Calculated properties

monoclinic AlGa2ScO6 [C2/c, #15] | r2SCAN | field gradient Vzz (Sc) 3.65 ×10²¹ V/m² | field gradient's asymmetry (Sc) 0.49 | quadrupole coupling size (Sc) 19.4 MHz | highest NQR line (Sc) 4.06 MHz | field gradient Vzz (Ga) -4.18 ×10²¹ V/m² | field gradient's asymmetry (Ga) 0.34
K2BaThO4 [P2/m] | r2SCAN | field gradient Vzz (Ba) 22.3 ×10²¹ V/m² | field gradient's asymmetry (Ba) 0.80 | quadrupole coupling size (Ba) 127 MHz | highest NQR line (Ba) 70.0 MHz | field gradient Vzz (Th) 51.7 ×10²¹ V/m² | field gradient's asymmetry (Th) 0.24
Ba3ZnGe2O8 [P-3m1] | r2SCAN | field gradient Vzz (Zn) -1.10 ×10²¹ V/m² | field gradient's asymmetry (Zn) 0.00 | quadrupole coupling size (Zn) 3.24 MHz | highest NQR line (Zn) 0.971 MHz | field gradient Vzz (Ge) -7.17 ×10²¹ V/m² | field gradient's asymmetry (Ge) 0.00
orthorhombic Pt3Fr2S4 [Fmmm, #69] | r2SCAN+rVV10 | field gradient Vzz (Fr) -13.0 ×10²¹ V/m² | field gradient's asymmetry (Fr) 0.06 | field gradient Vzz (S) -4.01 ×10²¹ V/m² | field gradient's asymmetry (S) 0.11 | quadrupole coupling size (S) 6.73 MHz | highest NQR line (S) 3.37 MHz
rhombohedral UK2RbBr6 [R3, #146] | r2SCAN+U | field gradient Vzz (Rb) 1.15 ×10²¹ V/m² | field gradient's asymmetry (Rb) 0.00 | quadrupole coupling size (Rb) 3.73 MHz | highest NQR line (Rb) 1.86 MHz
orthorhombic Bi3Zr2Hf [Cmcm, #63] | r2SCAN+rVV10 | field gradient Vzz (Hf) 6.69 ×10²¹ V/m² | field gradient's asymmetry (Hf) 0.17 | quadrupole coupling size (Hf) 545 MHz | highest NQR line (Hf) 116 MHz | field gradient Vzz (Zr) -2.80 ×10²¹ V/m² | field gradient's asymmetry (Zr) 0.39
orthorhombic PdYBaS3 [Cmcm, #63] | r2SCAN | field gradient Vzz (Ba) -2.00 ×10²¹ V/m² | field gradient's asymmetry (Ba) 0.43 | quadrupole coupling size (Ba) 11.4 MHz | highest NQR line (Ba) 5.88 MHz | field gradient Vzz (Y) 1.51 ×10²¹ V/m² | field gradient's asymmetry (Y) 0.87
monoclinic BaUO6PF [P21/c, #14] | r2SCAN | field gradient Vzz (P) -2.10 ×10²¹ V/m² | field gradient's asymmetry (P) 0.12 | field gradient Vzz (F) 5.57 ×10²¹ V/m² | field gradient's asymmetry (F) 0.68